Calculated properties

Formula; Case; Functional; Remark; RA_doped − RA_clean [fΩ m²]; Specific resistance (resistance × area) [fΩ m²]; Mean electron reflectivity [%]; G/A (Landauer) [×10¹⁵ S/m²]
H at the Σ5 CSL twist boundary on the (001) plane of fcc Cu; interstitial, 3.13 solute atoms per nm²; PBEsol + Landauer transport; "the same calculation in r2SCAN missed its lab check on pure metals' clean boundaries; may not be converged"; 0.059; 0.219; 19.5; 0.8930
Al at the Σ7(321)[-111] symmetric tilt GB in bcc Mo; substituting for Mo, 1.08 solute atoms per nm²; r2SCAN + Landauer transport; "this method missed its lab check on pure metals' clean boundaries; may not be converged"; 0.105; 0.871; 50.9; 0.5847
Cu impurity at the hcp Ru (20-21)[1-210] symmetric tilt GB; substituting for Ru, 1.39 solute atoms per nm²; r2SCAN + Landauer transport; "this method missed its lab check on pure metals' clean boundaries; may not be converged"; 0.067; 0.534; 44.5; 0.8336
CsCl-type NiAl Σ3 (111)[1-10] symmetric tilt boundary with Mn replacing Ni; 3.52 solute atoms per nm²; PBEsol + Landauer transport; "the same calculation in r2SCAN missed its lab check on pure metals' clean boundaries; what a magnetic solute adds depends strongly on the functional; may not be converged"; 0.44; 1.12; 54.8; 0.4899
N at the Σ11 (113)[1-10] symmetric tilt grain boundary in fcc Ir; interstitial, 2.72 solute atoms per nm²; PBEsol with spin–orbit coupling + Landauer transport; "the same calculation in r2SCAN missed its lab check on pure metals' clean boundaries; may not be converged"; 0.068; 0.396; 43.4; 1.096